At the r²SCAN level, an In atom (bonded to 6 O; 3.96 Å from the defect) at an O vacancy holding one H (charge -1; as H on metal; the missing O was bonded to 1 In and 2 Zn; nearest metals Zn at 1.6 Å, Zn at 1.8 Å, In at 1.8 Å, In at 2.8 Å and Zn at 2.8 Å) in amorphous multicomponent oxide with In, Ga and Zn cations in a mole ratio of 1:1:4 (remark: not checked against measurements; a learned potential made the glass; metals trap two of the electrons, and in HSE06 such forms are almost never as stable as charge +1; without the cell's charged background, about 0.2 eV higher per unit of positive charge; with the core hole its sign may differ) shows an initial-state indium 1s core-electron binding energy minus its mean value in the film without defects of -0.01 eV and an initial-state indium 1s core-electron binding energy minus that of the same atom without the defect of -0.07 eV.